{"formula": "CoAu2In2", "sg": "P3m1", "case": "Li substituting for Au (11-fold site), 1 in 12", "xc": "r2SCAN", "remark": "doubtful: the cells may be in different spin or electronic states, so their differences needn't come from the stated change", "change in average atomic volume [%]": 0.917}
{"formula": "Ca2ScPd4Ge3", "sg": "P-4m2", "case": "substitutional Sb on the Ge site (8-fold site), 16.7% Sb doping", "xc": "r2SCAN", "change in average atomic volume [%]": 1.980}
{"formula": "Ca2AuN", "sg": "Cmcm", "case": "Bi substituting for Au, 25% Bi", "xc": "r2SCAN", "change in average atomic volume [%]": 3.918}
{"formula": "SrMg5", "sg": "P6/mmm", "case": "substitutional Pb on the Mg site (6-fold site), 3.33% Pb doping", "xc": "r2SCAN", "change in average atomic volume [%]": 0.185}
{"formula": "stannite Cu2HgSnTe4", "case": "substitutional Mo on the Sn site, 1 in every 4 substituted", "xc": "r2SCAN", "remark": "doubtful: the k-mesh, or the interpolation on it, may be too coarse", "change in average atomic volume [%]": -1.673}
{"formula": "Ca6TaO8", "sg": "Fm-3m", "case": "Sb substituting for Ca, 8.33% Sb", "xc": "r2SCAN", "change in average atomic volume [%]": 4.782}
{"formula": "L10 AuCu", "sg": "P4/mmm", "case": "substitutional In on the Cu site, 1 in every 16 substituted", "xc": "r2SCAN", "change in average atomic volume [%]": 2.061}
{"formula": "MgV2O4", "sg": "I41/amd", "case": "substitutional Al on the vanadium site, 1 in every 8 substituted", "xc": "r2SCAN", "remark": "doubtful: the reference from which the result counts may be unsound", "change in average atomic volume [%]": -0.626}
{"formula": "Zn2Mo3O8", "sg": "P63mc", "case": "substitutional Pb on the Mo site, 1 in every 6 substituted", "xc": "r2SCAN", "remark": "doubtful: the cells may differ in a second way, such as a distortion that only some of them made, so their differences needn't come from the stated change", "change in average atomic volume [%]": 2.249}
{"formula": "PdAu3In2", "sg": "C2/m", "case": "substitutional Ag on the Au site (next to 8 Au, 3 In and 1 Pd), 1 in every 18 substituted", "xc": "r2SCAN", "change in average atomic volume [%]": -0.262}
{"formula": "Sn3GeS3Se5", "sg": "Pm", "case": "substitutional Ga on the Sn site (next to 2 S and 4 Se), 1 in every 6 substituted", "xc": "r²SCAN+D3(BJ)", "change in average atomic volume [%]": 0.700}
{"formula": "Pt5NiP", "sg": "P4/mmm", "case": "Cu substituting for Ni, 1 in 4", "xc": "PBEsol", "remark": "doubtful", "change in average atomic volume [%]": 0.324}
{"formula": "BaLaAu2Zn2", "sg": "P-3m1", "case": "substitutional Ga on the Zn site, 12.5% Ga doping", "xc": "r2SCAN", "remark": "doubtful: differences from other cells or methods may come from unequal k-meshes, smearings or other settings", "change in average atomic volume [%]": 0.466}
{"formula": "Pt2B", "sg": "P63/mmc", "case": "substitutional Li on the Pt site, 25% Li doping", "xc": "r2SCAN", "remark": "doubtful", "change in average atomic volume [%]": 1.612}
{"formula": "PbNbF6", "sg": "Fm-3m", "case": "Bi substituting for Nb, 1 in 4", "xc": "r2SCAN", "remark": "doubtful: the cells may differ in a second way, such as a distortion that only some of them made, so their differences needn't come from the stated change", "change in average atomic volume [%]": -0.372}
{"formula": "Ga2AlAsSb2", "sg": "Cm", "case": "substitutional Ge on the Al site, 1 in every 6 substituted", "xc": "r2SCAN", "remark": "doubtful: the k-mesh, or the interpolation on it, may be too coarse", "change in average atomic volume [%]": 0.893}
{"formula": "rocksalt CrN", "sg": "Fm-3m", "case": "substitutional Ga on the Cr site, 1 in every 16 substituted", "xc": "PBEsol", "remark": "not the ground state; doubtful: the k-mesh, or the interpolation on it, may be too coarse", "change in average atomic volume [%]": 1.104}
{"formula": "rocksalt InP", "case": "substitutional Hf on the In site, 25% Hf doping", "xc": "r2SCAN", "remark": "doubtful", "change in average atomic volume [%]": -2.125}
{"formula": "In5Ga3P4As4", "sg": "P3m1", "case": "Al substituting for In (site 3 of 5), 1 in 15", "xc": "r2SCAN", "remark": "doubtful: the cell may not be fully relaxed", "change in average atomic volume [%]": -1.319}
{"formula": "Zn2SSe", "sg": "P1", "case": "substitutional Cd on the Zn site (site 3 of 8), 1 in every 16 substituted", "xc": "r2SCAN", "remark": "doubtful: two programs disagree under PBEsol", "change in average atomic volume [%]": 1.629}
{"formula": "ε-FeSi", "case": "substitutional Zn on the Si site, 1 in every 16 substituted", "xc": "r2SCAN", "remark": "doubtful: the cells may be in different spin or electronic states, so their differences needn't come from the stated change", "change in average atomic volume [%]": 3.853}
{"formula": "HfGe3Si2N8", "sg": "C2/m", "case": "substitutional As on the N site (next to 1 Ge, 1 Hf and 2 Si), 1 in every 16 substituted", "xc": "r2SCAN", "change in average atomic volume [%]": 9.219}
{"formula": "Zr3Pd2In", "sg": "P4/mmm", "case": "substitutional Cd on the In site, 1 in every 4 substituted", "xc": "r2SCAN", "change in average atomic volume [%]": -0.190}
{"formula": "Sr2GeO4", "sg": "Ama2", "case": "substitutional S on the O site (site 1 of 3), 1 in every 24 substituted", "xc": "PBEsol", "remark": "doubtful: the cells may differ in a second way, such as a distortion that only some of them made, so their differences needn't come from the stated change", "change in average atomic volume [%]": 5.401}
{"formula": "FeIr3", "sg": "Pm-3m", "case": "substitutional Mo on the Fe site, 11.1% Mo doping", "xc": "PBEsol", "remark": "doubtful", "change in average atomic volume [%]": 3.333}
{"formula": "WIrO6", "sg": "Fm-3m", "case": "Mo substituting for W, 1 in 4", "xc": "r2SCAN", "remark": "doubtful: the cells may be in different spin or electronic states, so their differences needn't come from the stated change", "change in average atomic volume [%]": -0.092}
{"formula": "Ta2WMo5N8", "sg": "P3m1", "case": "substitutional Bi on the Mo site (site 2 of 5), 20% Bi doping", "xc": "r2SCAN", "change in average atomic volume [%]": 11.06}
{"formula": "β-As2Te3", "sg": "R-3m", "case": "substitutional Nb on the Te site (6-fold site), 1 in every 21 substituted", "xc": "r²SCAN+D3(BJ)", "remark": "doubtful: the k-mesh, or the interpolation on it, may be too coarse", "change in average atomic volume [%]": -1.198}
{"formula": "Pb4SnS4Se", "sg": "C2", "case": "substitutional In on the Sn site, 1 in every 5 substituted", "xc": "r2SCAN", "remark": "doubtful: the cells may differ in a second way, such as a distortion that only some of them made, so their differences needn't come from the stated change", "change in average atomic volume [%]": 0.013}
{"formula": "fergusonite LaNbO4", "sg": "C2/c", "case": "Sb substituting for Nb, 1 in 4", "xc": "PBEsol", "change in average atomic volume [%]": 0.469}
{"formula": "CsYSnCl6", "sg": "P312", "case": "substitutional Se on the Cl site, 2.78% Se doping", "xc": "r2SCAN", "remark": "doubtful: the cells may differ in a second way, such as a distortion that only some of them made, so their differences needn't come from the stated change", "change in average atomic volume [%]": -5.172}
{"formula": "SrZnF4", "sg": "C2/c", "case": "substitutional Ba on the Sr site, 1 in every 4 substituted", "xc": "PBEsol", "remark": "doubtful", "change in average atomic volume [%]": 3.293}